Computed values

Calculations on the scheelite VHoO4 (001) surface (film thickness 5.5 Å) with DFT (PBEsol) yield an electron affinity of 5.96 eV. Calculations on the (110) surface of Al2GeTe (space group I-42d) (10.5 Å film) with DFT (PBEsol) yield an electron affinity of 4.47 eV. With r2SCAN meta-GGA, we obtain for the HfLi2K2Se4 (010) surface (space group C2/m) (film thickness 4.0 Å) an electron affinity of 1.89 eV. With rVV10, we obtain for a sheet of LuH2Br (space group R-3m) (1 layer) an electron affinity of 3.28 eV. Calculations on the Pb5S2SeTe2 (010) surface (space group C2/m) (film thickness 4.4 Å) with DFT (PBEsol) yield an electron affinity of 3.35 eV. Calculations on the ZnCd3S3Se (010) surface (space group Cm) (film thickness 4.1 Å) with HSE06 hybrid DFT yield an electron affinity of 3.33 eV. With rev-vdW-DF2, we obtain for the CuBaBSe3 (100) surface (space group C2/m) (film thickness 10.3 Å) (remark: doubtful: the cells may differ in a second way, such as a distortion that only some of them made, so their differences needn't come from the stated change) an electron affinity of 2.93 eV. Calculations on the (100) surface of MgZn2SSe2 (space group I-4m2) (6.0 Å film) with HSE06 hybrid DFT yield an electron affinity of 3.27 eV. Calculations on the (010) surface of BaHOBr (space group Pnma) (4.3 Å film) with HSEsol+SOC yield an electron affinity of 1.85 eV. Calculations on the fluorite-type HgF2 (110) surface (film thickness 21.5 Å) with r2SCAN meta-GGA yield an electron affinity of 6.10 eV. Calculations on the ZrGd2O5 (001) surface (space group Cmcm) (film thickness 5.4 Å) with HSEsol yield an electron affinity of 1.16 eV. Calculations on the MnSr2O3Cl (100) surface (space group P4/nmm) (film thickness 3.9 Å) with HSE06 hybrid DFT yield an electron affinity of 3.52 eV. Calculations on a (100) film of Zn2Ge3O8 (about 10 Å thick (on the ordered crystal's own axes), with Cd for the outermost Zn) with DFT-LDA yield an electron affinity of 3.49 eV. With r2SCAN meta-GGA, we obtain for the (100) surface of Cs2MoOF5 (space group I4mm) (9.7 Å film) an electron affinity of 3.45 eV. With DFT (PBEsol), we obtain for the Cd2MgSSe2 (010) surface (space group Immm) (film thickness 11.0 Å) an electron affinity of 4.65 eV. Calculations on the (010) surface of Cu2TeSe3 (space group Cc) (5.7 Å film) with DFT (PBEsol) yield an electron affinity of 4.53 eV. With DFT (PBEsol), we obtain for the SnZn2O4 (110) surface (space group Cmmm) (film thickness 9.6 Å) an electron affinity of 5.11 eV. Experimentally, SnZn2O4 (Fd-3m) has an electron affinity of 4.1 eV. With N12, we obtain for the (100) surface of H2MnOCl2 (space group Pnma) (8.9 Å film) an electron affinity of 3.99 eV. With rVV10, we obtain for an isolated sheet of YSiTe3 (space group P-31m) (N = 3 layers) an electron affinity of 4.88 eV. With DFT-LDA, we obtain for the RhKCs2Cl6 (110) surface (space group Fm-3m) (film thickness 11.2 Å) an electron affinity of 4.39 eV. With DFT (PBEsol), we obtain for Te on the S site (site 4 of 6) in a sheet of Sb3AsS6 (1 of 18 replaced) an electron affinity of 4.39 eV. With WC, we obtain for the AlInCu2Te4 (100) surface (space group I-42m) (film thickness 9.1 Å) an electron affinity of 3.78 eV. Calculations on the RuCa2H6 (111) surface (space group Fm-3m) (film thickness 4.1 Å) with r2SCAN meta-GGA yield an electron affinity of 0.90 eV. Calculations on an isolated sheet of CdAg2P2S6 with DFT-LDA yield an electron affinity of 4.52 eV. With rVV10, we obtain for an isolated sheet of Al2Mg2S2Se3 (space group P-3m1) (1-layer) an electron affinity of 3.56 eV. Calculations on the GaNa3I4 (100) surface (space group I4/mmm) (film thickness 16.0 Å) with HSE06 hybrid DFT yield an electron affinity of 2.29 eV. With TM, we obtain for the (100) surface of RbAgI2 (space group I-4m2) (9.0 Å film) an electron affinity of 2.77 eV. With r2SCAN+rVV10, we obtain for a sheet of TaMo3ReS10 (space group Cm) (2 layers) (remark: doubtful) an electron affinity of 4.90 eV. Calculations on the Ca2SrO3 (10-10) surface (space group P-3m1) (film thickness 9.0 Å) with HLE17 yield an electron affinity of 2.53 eV. With DFT (PBEsol), we obtain for the Cu2LiKCl4 (001) surface (space group I222) (film thickness 12.0 Å) an electron affinity of 2.93 eV. Calculations on a (100) film of TaAsO5 (about 10 Å thick (on the ordered crystal's own axes), with Se for the outermost O) with r2SCAN meta-GGA yield an electron affinity of 4.65 eV. Calculations on a neutral Mn-on-Ca antisite defect in a sheet of MnCa2Br6 (cell size N_atoms = 27) with r2SCAN meta-GGA yield an electron affinity of 3.66 eV.